r²SCAN gives Cu4TiYZr6 [I4mm] an electronic DOS in a window of about ±0.4 eV centered on the Fermi energy of 0.702 states/eV per atom. PET-MAD-S 1.6+D3(BJ) (machine-learned potential) predicts that YHBrI [P-3m1] has a formation energy of -1.75 eV per atom. PBEsol predicts that GeIr2Si [P4/nmm] has a formation energy of -0.29 eV per atom. TASK gives KrF2 [Fm-3m] a calculated band gap Eg of 0.00 eV. HSE06 predicts that BaSrLaTaO6 [Cm] (-1.5% uniaxial strain along [001]) (remark: doubtful) has a hole eff. mass (directional harmonic avg.) of 3.124 m0. LDA gives NbNiSi3 [Cmmm] (under uniaxial strain of +1.6% in the [001] direction) an electronic DOS in a window of about ±0.2 eV centered on the Fermi energy of 0.497 states/eV per atom. r²SCAN predicts that Fe2NiSn3 [Cmmm] has a formation energy of 0.04 eV per atom. HSE06 predicts that Ge6TaV2 [C222] has a calculated band gap Eg of 0.00 eV. BEEF-vdW gives Al6AsNP4 [P3m1] (remark: without LO-TO splitting) a highest Γ-point phonon frequency of 675 1/cm. LDA predicts that AuCuPd4Sn2 [Pmmm] (biaxially strained by -1.5% in the (001) plane) has an electronic DOS in a window of about ±0.2 eV centered on the Fermi energy of 0.570 states/eV per atom, a total energy per atom referenced to zero strain of 3.804 meV atom⁻¹ and an avg. in-plane stress (+ = tension) of -2.983 GPa. LAK gives MgBi2O4 [C2/m] (at 3 GPa) a me* of 0.67 m0. MACE-MPA-0 (machine-learned potential) predicts that Pb3ZrTi2O9 [Pm] has a formation energy of -2.50 eV per atom. r²SCAN gives Bi3Cu2Ge2P [C2] a formation energy of 0.16 eV per atom. evGW0@r2SCAN predicts that C8H7NO2 [P21] (1 GPa) has a calculated band gap Eg of 4.79 eV. HSE06 predicts that AlHf3 [Pm-3n] (same cell size and shape as Nb3Al) has an electronic DOS in a window of about ±0.2 eV centered on the Fermi energy of 0.753 states/eV per atom, a modulus of rigidity (Hill average) of 80.48 GPa, a Hill-averaged Young's modulus of 213.4 GPa, a C11 of 347.6 GPa, a C12 of 132.2 GPa and a C44 of 66.13 GPa. DD-RSH-CAM predicts that Ni2O4Si spinel (biaxially strained by +3% in the (001) plane) has a calculated band gap Eg of 5.72 eV.